Calculations on Co$_4$Ni$_4$CuRu$_5$ (Pm, #6) with r²SCAN (remark: doubtful) yield a mixing enthalpy with respect to R3m Co$_2$Ni$_2$Cu$_3$ and R3m Co$_2$Ni$_2$Ru$_3$ of 36.12 meV atom⁻¹.